Computed values

## Ta4MoSb2 (#139)
DFT (r2SCAN) results
bulk modulus: 187 GPa

## LiLaAl3 (#107)
DFT (r2SCAN) results
bulk modulus: 60 GPa

## Rb3Au3Bi2 (#166)
r2SCAN+rVV10 results
bulk modulus: 21 GPa

## CsGaMo2O8 (#147)
DFT (r2SCAN) results
bulk modulus: 17 GPa

## TbRuB2 (#62)
DFT (PBE) results
bulk modulus: 183 GPa

## LiRuSn4 (I4/mcm)
DFT (r2SCAN) results
bulk modulus: 78 GPa

## CaPd2AuBi (#129)
DFT (r2SCAN) results
bulk modulus: 83 GPa

## Rh8Hg2Cd3Sn3 (#221)
DFT (r2SCAN) results
bulk modulus: 169 GPa

## Th2CO2 (#164)
DFT (r2SCAN) results
bulk modulus: 174 GPa

## La2B7C (P4bm), no spin
DFT (PBE) results
bulk modulus: 182 GPa

## LuYNi2Sn (#59)
DFT (r2SCAN) results
bulk modulus: 101 GPa

## Lu2Te3 (lutetium sesquitelluride) (#70)
DFT (r2SCAN) results
bulk modulus: 36 GPa

## Heusler Co2MnSb (#225)
DFT (r2SCAN) results
bulk modulus: 182 GPa

## CaSi5P5F2 (R3m)
r2SCAN+rVV10 results
bulk modulus: 44 GPa

## TlBiF4 (P4/mmm)
DFT (r2SCAN) results
bulk modulus: 66 GPa

## EuTaW4B4 (#83)
DFT (r2SCAN) results
bulk modulus: 243 GPa